Q: What does r2SCAN meta-GGA give for L10 PtMn (+1% biaxial (110) strain at constant perpendicular cell length) (remark: not the ground state)?
A: The magnetic moment is 2.2 μB/atom.

Task: estimate the HSEsol result for CaHfO3 in Pm-3m (on the lattice of CaTiO3).
Answer: calculated minimum direct band gap 5.519 eV

Task: estimate the HSE06 hybrid DFT result for YScSi2O7 in C2 (+2% uniaxial strain along [100]).
Answer: calculated minimum direct band gap 6.712 eV

Q: What does PBEsol+U give for cubic La2FeAlO6 in Fm-3m (at p = 5 GPa)?
A: The cell volume per atom is 11 Å3/atom.

Task: estimate the SevenNet-l3i5+D3(BJ) (machine-learned potential) result for hexagonal MoSSe in P-6m2 (uniaxial strain ∥ [0001]: +1%).
Answer: cell volume per atom 19 Å3/atom

Q: What does PBE+U give for tetragonal AgCuVF6 in P42nm?
A: The formation energy from the elements is -2.3 eV/atom.

Task: estimate the GGA-PBEsol result for monoclinic InScSi2O7 in C2.
Answer: formation energy from the elements -2.8 eV/atom

Task: estimate the GGA-PBE result for WMo in Ama2 (+3.6% biaxial strain in the (010) plane).
Answer: DOS within ~0.2 eV of EF 0.536 states/eV per atom, strain energy 53.13 meV/atom and mean biaxial stress (tension positive) 13.99 GPa

Q: What does GGA-PBE give for orthorhombic TiNb in Cmmm?
A: The lattice constant a is 3.262 Å, the lattice constant b is 4.630 Å, the unit cell dimension c is 4.641 Å, the density ρ is 6.669 g/cc, the mean nearest-neighbor separation is 2.832 Å and the d_min(Ti–first shell) is 2.832 Å.

Q: What does HSE06@PBE give for brownmillerite Sr2In2O5 in Ima2?
A: The calculated Eg is 2.3 eV.

Task: estimate the r2SCAN meta-GGA result for rhombohedral ordered Mg0.2Zn0.8O in R-3m (-1% equibiaxial strain in (0001)).
Answer: εzz (z normal to the (0001) plane) 0.744 %

Task: estimate the DFT-LDA result for alpha-quartz GeO2 in P3221.
Answer: energy relative to the I-4m2 phase -38.81 meV/atom

Q: What does GGA-PBE give for cubic Tb3Al in Pm-3m?
A: The magnetic moment is 4.5 μB/atom.

Task: estimate the GGA-PBE result for trigonal HfZrGeO6 in P3m1.
Answer: formation energy from the elements -2.6 eV/atom

Q: What does r2SCAN meta-GGA give for tetragonal Pb2HfSnO6 in P4mm (ordered P4mm structure with 67% unlike-atom pairs)?
A: The cell volume per atom is 14 Å3/atom.

Q: What does optB88-vdW give for Ge5SiN8 in I-4 (-4.5% biaxial strain in the (100) plane, other dimensions held)?
A: The calculated minimum direct band gap is 3.141 eV.